We ran DFT-r2SCAN on the F_O defect in a-In-Ga-O (In/Ga = 1/1) (O site originally coordinated by two Ga at 1.84 and 1.85 Å and one In at 2.18 Å) (remark: a learned potential made the glass; not checked against measurements; one site in one model; in a larger cell the conduction band may take its electrons) and found that its transition level below conduction band (+1/-1) is -1.03 eV.
When interstitial O in amorphous In-Ga oxide (In:Ga = 2:1) (at a site where it rests at charge 0 as a peroxide ion, with O bonded to In at 2.14 Å, In at 2.15 Å, and O bonded to In at 2.27 Å, In at 2.28 Å, In at 2.63 Å) is calculated with DFT-HSE06 (remark: a learned potential made the glass; not checked against measurements, and a related check on crystals missed; the RPA puts such levels lower in energy; one site in one model; includes a lasting rearrangement of the glass), the transition level below conduction band (0/-2) is 0.51 eV.
We ran DFT-r2SCAN on substitutional N at the O site in a-InGaZnO with In:Ga:Zn = 4:1:1 (O site, original bond lengths 2.02 Å (Zn) and 2.16, 2.16, 2.39 Å (In)) (remark: a learned potential made the glass; not checked against measurements, and a related check on crystals missed; a single hole may be bound too weakly; one site in one model) and found that its transition level below conduction band (+1/0) is 0.80 eV, its transition level below conduction band (0/-1) is 0.24 eV, its transition level above valence band (+1/0) is 0.31 eV and its transition level above valence band (0/-1) is 0.87 eV.
When the N_O defect in amorphous InGaZnO4 with a low mass density of 5.24 g cm⁻³ (O site with Ga–O = 1.83 Å, Zn–O = 1.98 Å and In–O = 2.05 Å before defect formation) is calculated with DFT-r2SCAN (remark: a learned potential made the glass; not checked against measurements, and a related check on crystals missed; the RPA puts such levels lower in energy; one site in one model), the transition level below conduction band (+1/-1) is 1.14 eV.
When N on O's site in amorphous In-Ga-Zn oxide (In:Ga:Zn = 1:4:1) (at an O site originally bonded to Ga at 1.82 Å, Ga at 2.03 Å, Ga at 2.18 Å, In at 2.34 Å) is calculated with DD-PBE0 (remark: a learned potential made the glass; not checked against measurements, and a related check on crystals missed; a single hole may be bound too weakly; one site in one model), the transition level below conduction band (+1/0) is 1.96 eV, the transition level below conduction band (0/-1) is 1.97 eV, the transition level above valence band (+1/0) is 2.32 eV and the transition level above valence band (0/-1) is 2.31 eV.
We ran HSE06 (relaxed in HSE06) on O_i in a-In-Ga-Zn-O (In:Ga:Zn = 1:1:2) (at a site where it rests at charge 0 as a peroxide ion, with O bonded to Ga at 2.14 Å, Zn at 2.16 Å, In at 2.22 Å, and O bonded to Ga at 1.91 Å, Zn at 2.10 Å, Zn at 2.11 Å) (remark: a learned potential made the glass; not checked against measurements, and a related check on crystals missed; one site in one model) and found that its transition level below conduction band (0/-1) is 0.50 eV, its transition level below conduction band (-1/-2) is 1.28 eV, its transition level above valence band (0/-2) is 1.56 eV, its transition level above valence band (0/-1) is 1.96 eV and its transition level above valence band (-1/-2) is 1.17 eV.
We ran DFT-r2SCAN on Cl on O's site in amorphous Ga-Zn oxide (Ga:Zn = 1:1) (at an O site originally bonded to Ga at 1.92 Å, Ga at 1.96 Å, Zn at 2.00 Å, Zn at 2.21 Å) (remark: a learned potential made the glass; not checked against measurements; one site in one model; the ion has left its site, so it's more like an interstitial near a neutral vacancy; includes a lasting rearrangement of the glass) and found that its transition level below conduction band (+1/-1) is -0.49 eV.
We ran HSE06 (relaxed in HSE06) on an interstitial O2 molecule in amorphous In-Zn oxide (In:Zn = 1:1) (at a site beside a void where it rests at charge 0 as a triplet O2 molecule, with O bonded to In at 2.60 Å, and O bonded to Zn at 2.29 Å, Zn at 2.40 Å) (remark: a learned potential made the glass; not checked against measurements, and a related check on crystals missed; one site in one model) and found that its transition level below conduction band (0/-2) is 0.46 eV.